DFT results

formula; symmetry; theory; magnetic moment per atom [μB per atom]
Sr₄Cu₃IrO₁₂; Im3̄m, cubic; DFT-r2SCAN; 0.00